Simulation summary

Crystal  Symmetry  System  Method  Remark  Defect formation energy [eV]
Mo₃TaS₈  No. 187  neutral vacancy on the Mo sublattice (site 1 of 2), pure-element reservoirs, 36-atom supercell  PET-OMat-S (machine-learned potential)  doubtful: it includes the strain energy of another functional's geometry  6.07